First-principles data

formula  symmetry  case  method  remark  result
La3MnGaS7  P63  -  DFT-PBEsol  not the ground state  largest atomic spin magnetic moment 4.177 μ_B
Sr7H12Br2  P-6  -  CAM-B3LYP  -  theoretical largest eigenvalue gap in the neighborhood of the Fermi level 8.121 eV; theoretical occupied-unoccupied gap 8.121 eV
Cu2SiTe3  Cc  (010) surface, 12.5 Å film  HISS  -  theoretical smallest direct gap 1.035 eV
Sc5Pd4Si6  C2/m  Ti atom occupying a Sc lattice site (TiSc) (12-fold site), 1 in 10  mBEEF  -  density of states within about 0.4 eV of the Fermi energy 0.309 states/eV per atom
(100)-oriented CaPdMnGe2 surface  I-4m2  6.2 Å film  r2SCAN+rVV10  -  net magnetization 0.8 μB per atom
In4Al2P3As3  R3  neutral P-on-As antisite defect (PAs) (site 2 of 3), 24-atom cell, from the pure elements  DFT-HSE06  doubtful: it includes the strain energy of another functional's geometry  formation energy 0.0 eV
Ga8P6AsSb  Amm2  neutral P vacancy defect (VP) (site 2 of 3), 32-atom cell, from the pure elements  r2SCAN+rVV10  -  formation energy 4.0 eV
(11-20)-oriented InAuCuBi surface  P3m1  8.7 Å film  rev-vdW-DF2  -  theoretical band gap 0.0 eV